DFT results

At the DD-RSH-CAM level, AlBN2 (P-4m2) (-3% uniaxial strain along [100]) shows a theoretical Eg (direct) of 5.242 eV.
According to HSE06 hybrid DFT, HfTiSn2C4 (P3m1) has a theoretical Eg (direct) of 2.069 eV, a hole effective mass (harmonic mean over directions) of 0.471 m₀, an isotropic shear modulus μ (Hill approximation) of 65.61 GPa, a VRH-averaged elastic modulus E of 172.3 GPa, an elastic stiffness coefficient c11 of 268.3 GPa and an elastic stiffness coefficient c12 of 113.4 GPa.